α-cristobalite SiO2(101) with 4.9 single silanols per nm², reaction O-HfI3* + NH3 → O-HfI2(NH2)* + HI (co-reactant's ligand exchange; following O-H* + HfI4 → O-HfI3* + HI; the grafted Hf is bonded to one O and one OH of the surface), 1.63 nm² cell / r²SCAN+rVV10 (remark: this method missed its lab check on barriers; a lower path may exist) / barrier height referenced to the adsorbed state: 1.81 eV / saddle-point energy relative to the separated reactants: 0.59 eV / reverse barrier from the adsorbed products: 0.30 eV / energetic span δE, max(Ej − Ei) with state j after state i, desorption included: 2.08 eV
Si(111) with one H bonded to every outermost Si atom, etch step (*Si)SiHF2 + HF(g) + H2O(g) → *SiH + H2O(g) + SiHF3(g) (HF breaking the last Si-Si back bond, with H2O as the proton's relay), 1.15 nm^2 surface supercell / HSE06-D3(BJ)//r²SCAN+rVV10 (remark: r2SCAN+rVV10 missed its lab check on barriers) / E(TS) − E(adsorbed state): 1.08 eV / transition-state energy vs. reactants at infinite separation: 0.31 eV / reverse barrier from the adsorbed products: 1.87 eV